1. rhombohedral barium bismuthate, Y substitutional on Ba, 1-in-6 replacement: HSE06 substitution energy -1.54 eV